Computed values

RPBE//rev-vdW-DF2 gives the reaction Ru(cymene)(chd)* → Ru(cyclo[C(CH(CH3)2)CHCHC(CH2)CHCH])(chd)* + H* on Ru(0001) precovered with 5.0 H per nm² (1.59 nm² cell, chd: 1,3-cyclohexadiene, cymene: p-cymene) (remark: the search may have missed a lower arrangement of the layer) a transition-state destabilisation relative to the clean surface, both energies referenced to the gas (positive = less stable) of 0.13 eV.